Computed values

In experiments on Mg2SiO4 (forsterite, Pnma), the static permittivity is 6.2 (298 K). r2SCAN predicts that trigonal Mg2SiO4 (P-3m1, #164) has an ε(0) of 7.
r2SCAN gives tetragonal AlCu2Ti (P4/mmm, #123) a crystal density of 6.126 g/cm3, a mean distance to the closest neighbouring atom of 2.626 angstrom, a unit cell dimension a of 4.036 angstrom, a c-axis length of 3.360 angstrom and an average distance from the Ti site to its 12 nearest neighbors of 2.702 angstrom.
PBEsol gives rhombohedral Lu2TeS (R3m, #160) a shear modulus (VRH average) of 54.03 GPa, a Young's modulus (Voigt–Reuss–Hill average) of 134.9 GPa, a second-order elastic constant C11 of 144.2 GPa, a second-order elastic constant C12 of 47.75 GPa, a second-order elastic constant C13 of 68.18 GPa and a second-order elastic constant C33 of 153.6 GPa.
rVV10 predicts that orthorhombic MoZrTe4 (Pmmn, #59) (remark: without LO-TO splitting) has a highest optical phonon frequency at Γ of 227 cm⁻¹.
HSE06 predicts that ZnAs (P-1) (on the lattice of ZnP) has an average DOS within approximately ±0.2 eV of the Fermi level of 0.021 states/eV per atom.
MACE-MPA-0 (machine-learned potential) gives tetragonal AuTaHf (P4/nmm, #129) (remark: without LO-TO splitting) a highest optical phonon frequency at Γ of 139 cm⁻¹.
HSE06 predicts that α-IrV (+2.4% strain along the [010] axis, no transverse cell relaxation) has a lowest q = 0 optical phonon frequency ν_opt (minus sign if imaginary) of 123.7 cm⁻¹.
vdW-DF3-opt2 gives Cd4Cu4As3P (I4mm) an average volume per atom of 18 Å^3/atom.
PBE0 predicts that rhombohedral GeSb2Se4 (R-3m, #166) (under uniaxial strain of -2.25% in the [0001] direction) has a calculated smallest direct gap of 0.787 eV.
r2SCANh gives trigonal Hg5MgS2Te4 (P3m1, #156) (remark: doubtful: the k-mesh, or the interpolation on it, may be too coarse) a calculated smallest direct gap of 0.226 eV.
HSE06 predicts that rhombohedral AlPdSrBa (R3m, #160) has an average volume per atom of 37 Å^3/atom.
PET-OMat-S (machine-learned potential) gives orthorhombic SnCuBa (Imm2, #44) (remark: without LO-TO splitting) a highest optical phonon frequency at Γ of 137 cm⁻¹.